Simulation summary

| compound | symmetry | system | method | remark | result |
|---|---|---|---|---|---|
| clean NiAl(110) surface | - | ordered monolayer of the thiol C12H23F3S (R-SH → RS* + ½ H2, R = 12,12,12-trifluorododecyl), 3.46 molecules per nm², 2 per cell | r²SCAN+rVV10 on rev-vdW-DF2 geometries | not checked against measurements | reaction energy per molecule (from the uncoated surface and the gas, negative if favourable) -2.26 eV; work function of the uncoated surface 4.86 eV |
| self-standing graphene sheet | - | one impact of a neutral 5 eV Cl atom, incident along the normal, on a line that passes 1.10 Å from C at the top and 1.11 Å from C at the top, slab at 0 K, at the moment of the greatest force on the projectile | r²SCAN+rVV10 on r²SCAN geometries | not checked against measurements; one trajectory, not a mean | potential energy (relative to the slab at rest and the projectile far away) 2.96 eV |
| tetragonal Pt2Si | I4/mmm | free-standing 0.2 nm thick (112) film, 1 atomic layer | PBEsol on rescaled r²SCAN geometries | - | density of states at the Fermi level 0.434 states/(eV atom) |
| alpha-Al2O3 | R-3c | Cl on O's site next to F on O's site, charge -2 | r2SCAN meta-GGA | leaves out electrons in basins with no nucleus | Bader charge of Al (one atom 1.1 Å from the defect's centre) 2.11 e; Bader charge of O (one atom 2.1 Å from the defect's centre) -1.67 e; Bader charge of O (mean over 2 atoms 2.7 Å from the defect's centre) -1.67 e; Bader charge of Al (one atom 2.7 Å from the defect's centre) 2.27 e; Bader charge of Al (one atom 2.8 Å from the defect's centre) 2.46 e; Bader charge of O (mean over 3 atoms 2.9 Å from the defect's centre) -1.65 e |
| (10-11)[1-210] symmetric tilt grain boundary in hcp Ru | - | pulled along its normal at 0 K with the lateral lattice held, 28-site bicrystal 2.7 Å across at its narrowest with boundaries 14 Å apart, 450 eV cutoff, strain counted from the clean bicrystal's length, tension positive | r2SCAN meta-GGA | not fully relaxed | normal stress (at 14.25% strain) 24.1 GPa; normal stress (at 15% strain) 27.1 GPa |
| gas-phase TS for protolytic formation of WO(OH)4 from WO(OH)3F and H2O with release of HF | - | singlet path | ωB97X-D3(BJ) | - | W-F distance (breaking bond) 2.43 Å; W-F Mayer bond order (breaking bond) 0.24; H-O distance (breaking bond) 1.27 Å; H-O Mayer bond order (breaking bond) 0.42; W-O distance (forming bond) 2.09 Å; W-O Mayer bond order (forming bond) 0.67 |
| single Ta atom adsorbed on Mo(100) | - | - | DFT (PBEsol) | the same calculation in r2SCAN+rVV10 missed its lab check on metal adatoms | adsorption energy from the free atom (negative if bound) -8.918 eV |
| N occupying the oxygen site in amorphous 2:3:1 In-Ga-Zn oxide | - | at an O site originally bonded to Ga at 1.81 Å, Ga at 1.87 Å, In at 2.25 Å | HSE06 (relaxed in HSE06) | a learned potential made the glass; not checked against measurements, and a related check on crystals missed; the RPA puts such levels lower in energy; one site in one model | transition level below conduction band (+1/-1) 1.04 eV |
| cubic TaC | Fm-3m | indium-on-carbon substitution (In_{C}), rich limits set by the pure elements or spontaneous vacancies, ignoring other compounds | optB86b-vdW on r²SCAN geometries | not checked against measurements | solution energy (Ta-rich, In from bulk In) 7.63 eV; solution energy (C-rich, In from bulk In) 8.22 eV |
| 4H-SiC (P63mc) with V on 2.78% of the C sites (1.3×10²¹ cm⁻³) | - | periodic array of neutral dopants, site beside 4 Si (hexagonal), at the undoped r2SCAN lattice, site symmetry m, no spin-orbit coupling | TASK on r²SCAN geometries | not checked against measurements; another form is close in energy, and other methods may prefer it | shift of the valence band edge on doping (aligned at the host's cores) -0.129 eV; spectral weight kept by the valence band edge 82 %; share of the valence band edge on V 0.8 %; spin splitting of the valence band edge (minority minus majority) 0.009 eV; shift of the conduction band edge on doping (aligned at the host's cores) -0.081 eV; spectral weight kept by the conduction band edge 81 % |
| amorphous In-Ga-O with In:Ga = 1:1 | - | O atom (bonded to 2 In and 1 Ga; 2.71 Å from the defect) at interstitial H (charge -1; as H on metal; nearest metals Ga at 1.5 Å, Ga at 2.6 Å, Ga at 2.9 Å, In at 2.9 Å and Ga at 3.0 Å) | r2SCAN meta-GGA | not checked against measurements; a learned potential made the glass; usually not the lowest form at this charge; includes a lasting rearrangement of the glass; without the cell's charged background, about 0.2 eV higher per unit of positive charge; with the core hole its sign may differ | initial-state O 1s binding-energy shift (relative to its element's mean in the defect-free film) -0.38 eV; initial-state O 1s binding-energy shift (relative to the same atom without the defect) -0.11 eV |
| a parallel bilayer of MoSi2N4 in AbBcBbA AbBcBbA stacking | - | at -4% biaxial strain, sites lettered from the bottom, anions in capitals | HSE06-D3(BJ) on r²SCAN+rVV10 geometries | not checked against measurements; sensitive to the layer spacing, which this method didn't relax | energy relative to AbBcBbA BcCaCcB stacking 72.93 meV per unit cell |
| cleavage of the Si–N bond of the silicon nitride cluster model SiF3-NHSiH3 by H3PO4 in aqueous solution | - | 3 further explicit waters, etchant at 1 mol/L, associative path | ωB97M-V/C-PCM//B3LYP-D4 | this method missed its lab check | Gibbs energy of the first intermediate relative to the separated reactants (adduct, 25 °C) 14.7 kJ/mol |
| ZnO | - | nitrogen-silver pair (N_{O}–Ag_{Zn}), charge +1, spin 1/2, about Cs symmetry, nucleus: Zn with 3 O at 1.94 to 1.96 Å, 3.09 Å from the atom with the most spin, mean of 2 alike | r²SCAN on HSE06 geometries | this charge is never the stable one; the ground state is unsure | quadrupole coupling eQVzz/h of ⁶⁷Zn 28.1 MHz; net spin on the atom (in its Voronoi cell) -0.049 electrons |
| one Mn atom on free-standing pristine monolayer 1H-WSe2, at 6% biaxial tension | - | - | r²SCAN+rVV10 | not checked against measurements; a trap on the path costs more to leave; assumes that the spin changes freely | barrier to pass through the sheet from where it lands 0.49 eV |
| Pca2₁ HfO2 with 12.5% Ce on the cation sites | - | clamped to the polar phase's (111) plane at 0% biaxial strain, in its own lowest orientation, one quasi-random Hf28Ce4O64 cell | HSE06 on r²SCAN+rVV10 geometries | not checked against measurements | highest filled level relative to the polar Pca21 film's (aligned at the anions) 0.00 eV; lowest empty level relative to the polar Pca21 film's (aligned at the anions) 0.00 eV |
| Si3Ge:Tl (P-4m2, [Tl] = 7.5×10²⁰ cm⁻³, 2.08% of Si sites) | - | ordered alloy, periodic array of neutral dopants, site beside 2 Si and 2 Ge, at the undoped r2SCAN lattice, site symmetry mm2 | r2SCAN meta-GGA | not checked against measurements; another form is close in energy, and other methods may prefer it | mean nearest-neighbor distance of Tl 2.565 Å; shortest nearest-neighbor distance of Tl 2.531 Å; longest nearest-neighbor distance of Tl 2.599 Å; displacement of Tl from the lattice site 0.05 Å; mean nearest-neighbor distance of the replaced atom in the undoped host 2.379 Å; mean linear lattice strain if the cell were freed 0.322 % |
| Mg 3-atom cluster on dimerized Si(100)-(2×1) carrying a single H on every dimer atom | - | lowest form found, unreacted with the surface | r²SCAN+rVV10 | this method missed its lab check; the intact adatom is only metastable | binding energy per atom against isolated adatoms (positive if bound) 0.25 eV; energy to detach one atom as an isolated adatom 0.40 eV |
| Zn2SnO4 (P4122) with W at 1.5×10²¹ cm⁻³ on 6.25% of Zn sites | - | periodic array of neutral dopants, site beside 6 O, at the undoped r2SCAN lattice, site symmetry 2, no spin-orbit coupling | HSE06 on r²SCAN geometries | not checked against measurements | band velocity relative to the undoped band's (corrected for the array's band folding, at the Fermi surface) 1; spectral weight kept by the unfolded band (at the Fermi surface) 97 %; share of the band on W (at the Fermi surface) 2.1 %; share of the band on the replaced atom before doping (at the Fermi surface) 1.1 % |
| bare Ta(110) slab | - | C atom (in C2H5N; bonded to 3 H and N) of reacted SiMe2(NMe2)2 (split into C4H12NSi (on Ta), C2H5N (on Ta) and H (on Ta)), coverage 0.81 per nm² | r²SCAN ΔSCF on r²SCAN+rVV10 geometries | not checked against measurements; other products may be lower | core-level C 1s binding-energy shift (relative to C bonded to 3 H and N in gaseous SiMe2(NMe2)2, after adding the adsorbate-free surface's work function) -0.58 eV; initial-state part of the C 1s shift (relative to C bonded to 3 H and N in gaseous SiMe2(NMe2)2, after adding the adsorbate-free surface's work function) 1.81 eV; final-state (screening) part of the C 1s shift (relative to C bonded to 3 H and N in gaseous SiMe2(NMe2)2, after adding the adsorbate-free surface's work function) -2.39 eV |
| ceria (CeO2) | Fm-3m | Au on Ce's site | DD-RSH-CAM | spin-orbit coupling matters here, and is left out; less sure for a partly filled d or f shell; r2SCAN misplaces the host's 4f levels | transition level above valence band (+1/-1) 1.13 eV; transition level below conduction band (+1/-1) 4.01 eV |
| reactant complex of the gas-phase abstraction TaH3Cp2 + CH3 → TaH2Cp2 + CH4 | - | doublet | ωB97X-D3(BJ) | - | entropy at 298 K and 1 bar relative to the separated reactants -98.5 J/(mol K); total Hirshfeld charge on the first reactant's atoms -0.01 e; net spin population on the first reactant's atoms 0.03 |
| otherwise H-terminated Ge(110) | - | reaction SnCl3* + H* → SnCl2* + HCl(g) (elimination from an adsorbed fragment; the group's Cl leaves with the other site's H) at two bonded surface atoms (Ge-SnCl3 and Ge-H), 1.36 nm² cell | HSE06-D3(BJ)//r²SCAN+rVV10 with a ωB97M-V cluster correction | not checked against measurements; no saddle was found; the path's product lies well above the lowest | activation barrier 2.18 eV |
| V at the Σ11 (113)[1-10] symmetric tilt grain boundary in fcc Rh | - | one solute atom per 0.84 nm² | DFT (PBEsol) | only its sign in r2SCAN was checked against measurements | Rice-Wang change in the work of separation per solute atom (negative if embrittling) (solute left where the cleavage finds it) 0.20 eV |